diamond-cubic germanium, vacancy–Sb complex (VGe–SbGe), at the measured lattice, charge -1, spin 1, about C3v symmetry, nucleus: Ge with 4 Ge at 2.45 to 2.48 Å, 4.26 Å from the atom with the most spin, mean of 6 alike | PBEsol on HSE06 geometries (remark: the ground state is unsure; probably depends on the cell's size; the isotropic part lacks core polarization) | ⁷³Ge isotropic HF parameter a: -2.37 MHz | uniaxial part (A∥ − A_iso)/2 of the Ge-73 hyperfine tensor: -0.89 MHz
aqueous cleavage of the B-O bond of [B(OH)F2-OSiH3]⁻ (a cluster model of borosilicate glass) by HF with H3O⁺, 3 further explicit waters, etchant at 1 mol/L, its parts already together, dissociative path | r2SCAN-D4/SMD//B3LYP-D4 (remark: this method missed its lab check; the change with temperature is unreliable) | lg(k/s⁻¹) per bond from Eyring theory at 80 °C and c(preassociated etchant) = 1 mol/L: 5.3
bare Si(111)-2×2 with adatoms, gain peak (mostly the symmetric Ge-H stretch of GeH3 bonded to Si) in the infrared difference spectrum (after less before, reacting groups only, field normal to the surface, 20 cm-1 line width) of the step Ge2H6(g) → GeH3* + GeH3* (at an adatom and the nearest rest atom (bare Si and bare Si)), 1.5 nm² cell | r2SCAN+rVV10 (remark: the product may have lower forms) | wave number (harmonic): 2119 cm^-1
indium phosphide (No. 186), wurtzite structure, in tension along [2-1-10], other stresses relaxed | DFT-r2SCAN | true tensile stress at 28.1% strain: 10.9 GPa
Zn(C2H5)2Cl(a) → Zn(C2H5)2(a) + Cl(a) on the W(110) facet | harmonic transition-state theory on optB88-vdW//rev-vdW-DF2 (remark: the same calculation in rev-vdW-DF2 missed its lab check on barriers; no saddle, as the path falls straight to the products) | log10 of the reverse rate coefficient in s⁻¹ per surface site at 300 °C, for unit coverages of the reacting species: 0.2
bare Mo(110), band of the skeletal bend at Si bonded to three C and three Mo (mixed with the Mo-C stretch of CH3 bonded to Mo and Si; symmetric Mo-Si stretch of Si bonded to three C and three Mo; one mode per cell) at the reacting site after the step SiMe3(NMe2) → SiMe3* + NMe2*, 1.1 nm² cell | r2SCAN+rVV10 (remark: not checked against measurements; the product may have lower forms) | infrared intensity I⊥ (per cell, field perpendicular to the surface plane): 5.3 km/mol
aqueous scission of the Si-Si bond in SiH(OH)-Si by water, assisted by H3PO4, on the edge of a 10-atom silicon cage terminated with H, a cluster model of Si (100), 3 further explicit waters, etchant at 1 mol/L, an alternative to the lowest path found, direct path with no adduct | LC-ωPBE-D3(BJ)/SMD//B3LYP-D4 (remark: this method missed its lab check) | overall free-energy barrier ΔG‡ (25 °C, largest climb from the reactants or any earlier minimum): 115.6 kJ/mol
amorphous In-Ga-Zn oxide (In:Ga:Zn = 3:2:1), O atom (bonded to 3 In and 1 Zn; 3.59 Å from the defect) at an O vacancy (charge +2; the missing O was bonded to 1 In, 1 Ga and 2 Zn; nearest metals In at 2.2 Å, Zn at 2.3 Å, Ga at 2.5 Å, Zn at 2.6 Å and In at 3.6 Å) | HSE06 on r2SCAN geometries (remark: such values missed their lab check; a learned potential made the glass; includes a lasting rearrangement of the glass) | ¹⁷O quadrupolar coupling constant C_Q: 2.76 MHz